Simulation summary

formula; space group; system; theory; remark; result
KCuCl₂; I4̄2d, No. 122; -; rev-vdW-DF2; doubtful: it relaxed to a cell whose proportions differ from the given one's by over 8%; lowest Γ-point phonon frequency excluding acoustic modes (imaginary reported as negative) 51.75 cm-1
Tl2AsPF8; C2; -; SCAN+rVV10; doubtful: it includes the strain energy of another functional's geometry; E_f -2.21 eV/atom
HgMgZnS3; Cm; -; HSE06; -; atomic volume 22.8 Å³ per atom
B₂PAs; P4̄m2, No. 115; biaxial ε∥ = +1.5%, (100) plane; r2SCAN; -; lowest Γ-point phonon frequency excluding acoustic modes (imaginary reported as negative) 259.9 cm-1